1. Hf4AuGaN2 (space group No. 187): r²SCAN+SOC volume per atom 15.6 A^3/atom